Calculated properties

1. hexagonal Ta3K3Si2O13 (space group P-62m, no. 189): r2SCAN average Bader charge of K 0.87 e, average Bader charge of Ta 3.10 e, average Bader charge of Si 3.33 e, average Bader charge of O -1.43 e
2. TiCu5Zn2 (space group I4/mmm): r2SCAN average Bader charge of Ti 1.39 e, average Bader charge of Cu -0.33 e, average Bader charge of Zn 0.13 e
3. tetragonal AlHfRu2 (space group P4/mmm, no. 123): r2SCAN average Bader charge of Ru -1.67 e, average Bader charge of Hf 1.60 e, average Bader charge of Al 1.73 e
4. orthorhombic VSc2C3 (space group Pbam, no. 55): r2SCAN average Bader charge of Sc 1.69 e, average Bader charge of V 1.39 e, average Bader charge of C -1.59 e
5. monoclinic GaAg2Sr2 (space group C2/m, no. 12): r2SCAN average Bader charge of Sr 1.31 e, average Bader charge of Ag -1.07 e, average Bader charge of Ga -0.48 e
6. monoclinic niobium oxyphosphate (space group P2_1/c, no. 14): r2SCAN average Bader charge of Nb 3.01 e, average Bader charge of P 3.93 e, average Bader charge of O -1.39 e
7. tetragonal Sn6LaSr (space group P4/mmm, no. 123): r2SCAN average Bader charge of Sr 1.28 e, average Bader charge of La 1.34 e, average Bader charge of Sn -0.44 e
8. monoclinic Rh5Tm8C12 (space group C2/m, no. 12): r2SCAN average Bader charge of Tm 1.79 e, average Bader charge of Rh -0.59 e, average Bader charge of C -0.95 e
9. orthorhombic In4IrY (space group Cmcm, no. 63): r2SCAN average Bader charge of Y 1.67 e, average Bader charge of Ir -1.64 e, average Bader charge of In -0.01 e
10. tetragonal AlCd2LiTe4 (space group I-4, no. 82): r²SCAN+rVV10 average Bader charge of Li 0.87 e, average Bader charge of Cd 0.61 e, average Bader charge of Al 2.02 e, average Bader charge of Te -1.03 e
11. orthorhombic TiPbLi2O4 (space group Pmn2_1, no. 31): r2SCAN average Bader charge of Li 0.90 e, average Bader charge of Pb 1.33 e, average Bader charge of Ti 2.20 e, average Bader charge of O -1.33 e
12. C3H8Cl4N2O2W (space group P21/c): r²SCAN+rVV10 average Bader charge of N -1.28 e, average Bader charge of H 0.16 e, average Bader charge of W 2.73 e, average Bader charge of C 0.90 e, average Bader charge of O -1.04 e, average Bader charge of Cl -0.52 e